Computed values

We ran DFT (r2SCAN) on Cd impurity in NiAl (nickel monoaluminide) (Pm-3m, #221) (chemical potentials bounded by the elemental phases or spontaneous vacancy formation, competing compounds not considered) (remark: this method missed its lab check; this route is in doubt) and found that its equilibrium activation energy of diffusion by Ni vacancies, from its most stable site (Ni-rich) is 5.98 eV, its equilibrium activation energy of diffusion by Al vacancies, from its most stable site (Ni-rich) is 2.90 eV, its equilibrium activation energy of diffusion by Ni vacancies, from its most stable site (Al-rich) is 2.81 eV and its equilibrium activation energy of diffusion by Al vacancies, from its most stable site (Al-rich) is 3.96 eV.
When the aqueous cleavage of the Si-Si bond of SiF-Si at a corner of a ten-atom cage cut from silicon and capped with H, as on a (111) face (a cluster model of silicon) by F⁻ with NH4⁺ (associative mechanism, 3 additional explicit waters, preformed etchant complex at 1 mol/L) is calculated with ωB97M-V/C-PCM//B3LYP-D4 (remark: this method missed its lab check), the Gibbs energy of the product complex relative to the separated reactants (25 °C) is -70.9 kJ/mol.
We ran HSE06+D3(BJ) on the S_O defect near the amorphous HfO₂/1L MoS₂ interface (at a depth of 0.9 Å in amorphous HfO₂ from interface 2, 3-fold coordinated by Hf) (remark: one site in one model; a metastable level; includes a wider rearrangement of the stack; this method missed its lab check; includes rebonding) and found that its vertical level above valence band of monolayer MoS2 (charge +1 to 0) is 1.71 eV, its relaxation energy after the vertical transition (charge +1 to 0) is 0.76 eV and its mass-weighted displacement ΔQ between the charge states (+1/0) is 11.3 amu^½ Å.
We ran r2SCAN ΔSCF on a hydroxyl's O at interstitial H (charge -1; with two electrons trapped on metals) in amorphous In-Zn oxide (In:Zn = 1:1) (remark: a learned potential made the glass; without the cell's charged background, about 0.2 eV higher per unit of positive charge; most sites may ionize in a larger cell; some sites aren't minima in HSE06; most sites include a lasting rearrangement of the glass; most sites are probably less stable than at charge +1) and found that its core-level O 1s binding-energy shift (relative to its element's mean in the defect-free film, mean over the 3 sites where it's bonded to 1 In and 2 Zn) is 1.04 eV and its core-level O 1s binding-energy shift (relative to its element's mean in the defect-free film, mean over the 4 sites where it's bonded to 3 Zn) is 1.32 eV.